First-principles data

BiNb2S4 (C2, No. 5) by r2SCAN+rVV10 -> formation enthalpy -1.11 eV atom⁻¹
LiZn10GaGe8Se16S12 (C2), (11-1) surface by r2SCAN+rVV10 -> surface formation energy 0.58 J m-2
LiTa6Nb12C15S6 (P31m, No. 157) by DFT-r2SCAN -> formation enthalpy -0.84 eV atom⁻¹
Cu4ZnSi2S7 (Cc), (010) surface, slab: large by the study of adsorption in HSE06 (starting from r2SCAN's structures) (remark: at this coverage) -> adsorption energy E_ads of H at the HSE06 level -0.15 eV
Ba2PtSe (R-3m, No. 166) by DFT-HSE06 -> calculated VBM–CBM gap 2.07 eV
Mg3Sc7N9 (Amm2, No. 38) by DFT-HSE06 -> calculated minimum direct band gap 0.55 eV
SrCaNCl (R3m) by r2SCAN+rVV10 -> magnetic moment per atom 0.00 Bohr magnetons per atom
CrNb5AsTe7 (Pm, No. 6) by DFT-r2SCAN (remark: the magnetic order is undecided) -> magnetic moment per atom 0.00 Bohr magnetons per atom